formula  space group  case  method  remark  surface energy [J/m²]
Lu8Y7MoO18(O2)7  Cm  (001) surface  r²SCAN  may be polar  0.85
Cd1 Cs1 Se3 Tm1(011)  Cmcm, orthorhombic  -  r2SCAN+rVV10  -  0.50